First-principles data

| Formula | Space group | Functional | Magneto-crystalline anisotropy energy density K_MCA [MJ/m³] | MAE [meV per magnetic atom] | Anisotropy field [T] | Magnetic hardness parameter κ | Theoretical (BH)_max [kJ/m³] |
|---|---|---|---|---|---|---|---|
| monoclinic GaNi5 | C2/m, #12 | r2SCAN + SOC | 0.48 | 0.040 | 2.8 | 1.82 | 37 |